DFT results

At the scalar-relativistic Hartree-Fock level, an isolated neutral H–Zr atom pair (lowest state found, referenced to the free atoms) (remark: not checked against measurements) shows an interatomic potential at 1.2 Å of 3.326 eV, an interatomic potential at 1.3 Å of 1.409 eV, an interatomic potential at 1.4 Å of 0.054 eV and an interatomic potential at 1.5 Å of -0.876 eV. At the scalar-relativistic r²SCAN level, an isolated neutral Mg–Au atom pair (lowest state found, referenced to the free atoms) (remark: not checked against measurements) shows an interatomic potential at 0.6 Å of 781.0 eV, an interatomic potential at 0.7 Å of 461.6 eV, an interatomic potential at 0.8 Å of 284.9 eV, an interatomic potential at 0.9 Å of 180.7 eV, an interatomic potential at 1 Å of 116.7 eV and an interatomic potential at 1.1 Å of 75.14 eV. At the scalar-relativistic r²SCAN level, an isolated neutral B–P atom pair (lowest state found, referenced to the free atoms) (remark: not checked against measurements) shows an interatomic potential at 1.3 Å of 1.311 eV, an interatomic potential at 1.4 Å of -1.094 eV and an interatomic potential at 1.5 Å of -2.548 eV. According to scalar-relativistic Hartree-Fock, an isolated neutral Sb–Ba atom pair (lowest state found, referenced to the free atoms) (remark: not checked against measurements) has an interatomic potential at 0.8 Å of 804.3 eV, an interatomic potential at 0.9 Å of 516.0 eV, an interatomic potential at 1 Å of 336.8 eV, an interatomic potential at 1.1 Å of 226.4 eV, an interatomic potential at 1.2 Å of 156.3 eV and an interatomic potential at 1.3 Å of 110.3 eV. According to scalar-relativistic ωB97M-V, an isolated neutral Li–V atom pair (lowest state found, referenced to the free atoms) (remark: not checked against measurements) has an interatomic potential at 0.07 Å of 8782.7 eV, an interatomic potential at 0.1 Å of 5199.3 eV, an interatomic potential at 0.125 Å of 3667.2 eV, an interatomic potential at 0.15 Å of 2722.2 eV, an interatomic potential at 0.2 Å of 1639.3 eV and an interatomic potential at 0.25 Å of 1047.8 eV. At the scalar-relativistic ωB97M-V level, an isolated neutral Sr–In atom pair (lowest state found, referenced to the free atoms) (remark: not checked against measurements) shows an interatomic potential at 1.3 Å of 69.25 eV, an interatomic potential at 1.4 Å of 48.46 eV, an interatomic potential at 1.5 Å of 34.25 eV, an interatomic potential at 1.6 Å of 24.45 eV, an interatomic potential at 1.8 Å of 12.77 eV and an interatomic potential at 2 Å of 6.759 eV. According to scalar-relativistic Hartree-Fock, an isolated neutral Mg–W atom pair (lowest state found, referenced to the free atoms) (remark: not checked against measurements; lacks spin-orbit coupling, which matters here) has an interatomic potential at 0.9 Å of 169.8 eV, an interatomic potential at 1 Å of 113.2 eV, an interatomic potential at 1.1 Å of 75.88 eV, an interatomic potential at 1.2 Å of 51.30 eV, an interatomic potential at 1.3 Å of 35.28 eV and an interatomic potential at 1.4 Å of 24.91 eV. At the scalar-relativistic CCSD(T) level, an isolated neutral Si–Pd atom pair (lowest state found, referenced to the free atoms) (remark: not checked against measurements) shows an interatomic potential at 1.2 Å of 35.49 eV, an interatomic potential at 1.3 Å of 20.73 eV, an interatomic potential at 1.4 Å of 11.36 eV, an interatomic potential at 1.5 Å of 5.443 eV, an interatomic potential at 1.6 Å of 1.687 eV and an interatomic potential at 1.8 Å of -2.078 eV. At the scalar-relativistic MP2 level, an isolated neutral Cu–Os atom pair (lowest state found, referenced to the free atoms) (remark: not checked against measurements; lacks spin-orbit coupling, which matters here) shows an interatomic potential at 1.8 Å of 2.134 eV, an interatomic potential at 2 Å of -0.455 eV and an interatomic potential at 2.2 Å of -1.319 eV. At the scalar-relativistic r²SCAN level, an isolated pair of neutral S and Ta atoms (lowest electronic state found, relative to the separate atoms) (remark: not checked against measurements) shows an interatomic potential at 0.6 Å of 876.6 eV, an interatomic potential at 0.7 Å of 515.7 eV and an interatomic potential at 0.8 Å of 317.2 eV. At the scalar-relativistic CCSD(T) level, an isolated neutral Fe–Ru atom pair (lowest state found, referenced to the free atoms) (remark: not checked against measurements) shows an interatomic potential at 0.3 Å of 7450.8 eV, an interatomic potential at 0.35 Å of 4995.3 eV, an interatomic potential at 0.4 Å of 3477.0 eV, an interatomic potential at 0.45 Å of 2481.1 eV, an interatomic potential at 0.5 Å of 1818.3 eV and an interatomic potential at 0.6 Å of 997.8 eV. At the scalar-relativistic CCSD(T) level, an isolated neutral P–S atom pair (lowest state found, referenced to the free atoms) (remark: not checked against measurements) shows an interatomic potential at 0.125 Å of 12000.4 eV, an interatomic potential at 0.15 Å of 8769.4 eV, an interatomic potential at 0.2 Å of 5075.2 eV, an interatomic potential at 0.25 Å of 3189.9 eV, an interatomic potential at 0.3 Å of 2157.9 eV and an interatomic potential at 0.35 Å of 1560.3 eV.